Compound & Symmetry & System & Method & Remark & Result \\
\hline
PdPbF6 & R-3 & +2% biaxial strain in the (0001) plane & optB88-vdW & - & volume 15.7 A^3/atom \\
CsKNa2Te2 & P4mm & +2.4% biaxial strain in the (110) plane, other dimensions held & r2SCAN meta-GGA & - & frequency of the lowest Γ-point optical mode (negative values denote imaginary frequencies) 46.12 cm⁻¹ \\
KInMo$_{2}$O$_{8}$ & P-3m1 & - & HSE06 hybrid DFT & - & E$_{f}$ -1.97 eV/atom \\
MgHg3SeTe3 & R3m & +1.6% biaxial strain in the (0001) plane, other dimensions held & r2SCAN meta-GGA & without LO-TO splitting & ω$_{max}$(Γ) 246 cm⁻¹ \\